Calculated properties

[RPBE//rev-vdW-DF2] *MoO2Cl2 → *MoO2Cl + *Cl on NH*-precovered Mo(110), 7.1 NH* nm⁻², cell cross-section 1.12 nm^2 (remark: the layer has a lower arrangement that the search missed; the layer rearranges into a higher form than its reference, and a lower one may exist; the search may have missed a lower arrangement of the layer): energy of the transition state relative to the gas-phase reactant = -1.92 eV, energy of the transition state less that on the clean surface, both relative to the gas = 0.47 eV
[RPBE//rev-vdW-DF2] the reaction Ru(EtCp)2* → Ru(EtCp)* + (EtCp)* on Ru(10-15): energy of the transition state relative to the gas-phase reactant = 0.29 eV